Simulation summary

- a-HfO2/a-SiO2 stack, mean line of the regular O atoms inside the amorphous SiO2 in a stack: PBEsol on HSE06 geometries (remark: one small model of the interface) 1σ site-to-site variation in initial-state ΔBE(O 1s) 0.18 eV
- pristine Ru(0001), reaction AlMe3 → AlMe2* + Me* (AlMe3 = trimethylaluminium) at a full inhibitor layer of (dimethylamino)trimethylsilane (bound by SiMe3(NMe2) → SiC5H14N* + ½ H2; 1.9 per nm²), 1.57 nm² slab cell, gas phase at 10 Pa: transition-state theory on r2SCAN+rVV10 (remark: not checked against measurements; from a constrained structure, not a true saddle; other bonds change too; the inhibitors move aside, over an unknown barrier; the product can fall back, so it assumes a further step that takes 1 s; the top may be a constrained point on the way into the layer; with estimated vibrations) common logarithm of the net per-site reaction rate in s⁻¹ at 150 °C, competition from other reactions ignored 3.1, common logarithm of the net per-site reaction rate in s⁻¹ at 250 °C, competition from other reactions ignored 2.3, common logarithm of the net per-site reaction rate in s⁻¹ at 350 °C, competition from other reactions ignored 0.5
- gaseous InHBr, name: bromohydridoindium: PBE0-D3(BJ)//ωB97X-D3(BJ) (remark: not checked against measurements) first vertical ionization energy 8.25 eV, adiabatic ionization energy 7.28 eV, vertical first electron affinity 1.65 eV, adiabatic electron affinity 2.16 eV, first VDE of the corresponding monoanion 2.44 eV
- the gas-phase reaction Al(CH3)F2 → Al(CH3)F + F: PBE0-D3(BJ) (remark: not checked against measurements) enthalpy of reaction at 298 K 634.1 kJ/mol, molar reaction entropy at 298 K, 1 bar 139 J/(mol K)
- gaseous MoO(OiPr), name: isopropoxooxomolybdenum: ωB97M-V//ωB97X-D3(BJ) (remark: not checked against measurements) adiabatic ionization energy 7.45 eV
- substitutional Ag on the Ta site in amorphous Cu50Ta50, averaged over sites: PBEsol on r2SCAN geometries (remark: not checked against measurements; a learned potential made the glass; only 2 sites gave a value; sites were chosen for an easy hop of the host's atom) attractive interaction energy with a neighbouring Ta vacancy (negative if repulsive) 0.13 eV, Em into a neighbouring V_Ta 0.29 eV
- heavily phosphorus-doped Si3Ge (P-4m2, doping concentration 7.5 × 10²⁰ cm⁻³, 6.25% of the Ge sublattice), ordered alloy phase, periodic dopants in the neutral charge state, undoped r2SCAN lattice vectors, spin-orbit effects omitted: HSE06 on r2SCAN geometries (remark: this method missed its lab check) computed Eg(doped) − Eg(undoped), taken between host-like band edges -0.043 eV
- amorphous mixed oxide of indium, gallium and zinc in the atomic proportions 2:2:1, Ga atom (neighbours O at 1.82, 1.83, 1.88 and 1.92 Å; nearest metal Ga at 3.08 Å; 2.44 Å from the defect) at interstitial H (charge 0; as H on metal; nearest metals In at 2.3 Å, Ga at 2.3 Å, In at 2.4 Å, Ga at 2.4 Å and Ga at 2.9 Å): LAK on r2SCAN geometries (remark: a learned potential made the glass; the isotropic part lacks core polarization; this form is never the stable one in HSE06) ⁶⁹Ga isotropic hyperfine coupling constant -49.0 MHz, gallium-69 principal hyperfine value of least magnitude -47.7 MHz, ⁶⁹Ga hyperfine tensor eigenvalue of second-largest magnitude -49.2 MHz, largest-magnitude principal value of the ⁶⁹Ga hyperfine tensor -50.3 MHz
- amorphous Si3N4 with surface densities of 4.3 NH2 and 4.3 NH per nm², trihydrido(trimethylamine)aluminium adsorbed, in-plane cell area 1.16 nm²: rev-vdW-DF2//r2SCAN+rVV10 (remark: not checked against measurements; one patch of a glass that a learned potential made; the slab has a lower form) energy change on adsorption of the intact molecule (negative if bound) -1.00 eV
- aqueous conversion of [TeCl2(OH)2(H2O)] (distorted square pyramidal, singlet) to [TeCl2(OH)2] (seesaw, singlet), water in the balanced reaction taken as liquid: ωB97M-V/SMD//B3LYP-D4 with no outer waters (remark: not checked against measurements) standard-state Gibbs free energy change (25 °C) -5.6 kJ/mol
- ordinary Si–O bond in the vicinity of the interface of amorphous ZrO2 on amorphous SiO2, 1.4 Å into the amorphous SiO2 from interface 1, total charge 0, reaction: Si-O + H2 → Si-H + H-O: HISS (remark: one path at one site in one model; the products have a lower arrangement; not checked against measurements) ETS − EFS 1.15 eV, energy of reaction (final minus initial state) 3.02 eV
- wet-etch reaction in which aqueous OH⁻ breaks the Si-Si bond of silicon modeled as a SiH2(OH)-SiF3 cluster, 3 extra explicit H2O, [etchant] = 1 M, associative pathway: B3LYP-D4/C-PCM (remark: this method missed its lab check) Gibbs free energy at 25 °C of the upper point relative to the lower point (points taken from the ωB97M-V barrier) 62.9 kJ/mol